Crystal  Space group  Case  Functional  Remark  Result
NaHgPbSb  F-43m  Bi substituting for Pb, 25% Bi  r2SCAN meta-GGA  doubtful  net spin moment of the cell 0.000 μB; largest spin moment on one atom 0.000 μB
MoPt3Cu2  P4/mmm  (1 0 1) surface plane, 8.0 Å film  r2SCAN meta-GGA  -  density of states within about 0.2 eV of the Fermi level 0.678 states/eV per atom
Cu2HgSiS2Se2  Fmm2  (1 1 0) surface plane, 11.1 Å film  DFT (PBEsol)  -  electron affinity 5.34 eV
Sc5Ag4Zn  P4/mmm  (1 1 0) surface plane, 4.8 Å film  HSE06 hybrid DFT  -  work function 3.70 eV
Nb3In  Pm-3n  substitutional Mn on the Nb site, 1 in 24  HSE06 hybrid DFT  doubtful: it includes the strain energy of another functional's geometry  substitution energy -0.18 eV
YHSe2  -  neutral Y vacancy in a sheet, 32-atom cell  DFT (PBEsol)  -  net spin moment of the cell 1 μB; largest spin moment on one atom 0.138 μB
In2Ga4P5As  P3m1  substitutional Si on the Ga site (site 2 of 4), 1 in 16  DFT-LDA  doubtful: it includes the strain energy of another functional's geometry  substitution energy 1.19 eV
Ni4AuIn  F-43m  substitutional Hg on the Au site, 1 in 4  DFT (PBEsol)  not the ground state; doubtful  density of states within about 0.4 eV of the Fermi level 1.063 states/eV per atom
CdHgZn2Te4  Cm  Ga substituting for Hg, 1 in 4  r2SCAN+SOC  doubtful: it includes the strain energy of another functional's geometry  substitution energy 0.46 eV
Sc3Cu  Pnma  substitutional Zn on the Cu site, 1 in 8  r2SCAN+rVV10  -  substitution energy -0.13 eV
MgCr5Se8  I-4m2  -  DFT (PBEsol)  -  lattice constant a 7.445 Å; lattice constant c 10.52 Å
KLi2AsBr6  R-3  (11-20) surface plane, 10.0 Å film  HSEsol  -  electron affinity 3.89 eV
ScNiP  Pnma  (001) surface, 3.5 Å film  HSE06 hybrid DFT  -  work function 2.66 eV
BaYPt2  P4/mmm  -  PET-OMAD-S (machine-learned potential)  without LO-TO splitting  highest zone-center phonon frequency 180 cm-1
MoVS3Se  Cm  sheet, 1 layer  DFT-LDA  doubtful: it includes the strain energy of another functional's geometry  formation energy -0.93 eV/atom
Mg4Te3S  Cm  -  HSE06 hybrid DFT  -  elastic Debye temperature 218.1 K